formula, symmetry, system, functional, defect formation enthalpy ΔH_f [eV]
TiNbCN, "P-6m2, hexagonal", "neutral niobium vacancy (V_Nb) (next to 5 C), 36-atom cell, from the pure elements", PBEsol, 4.89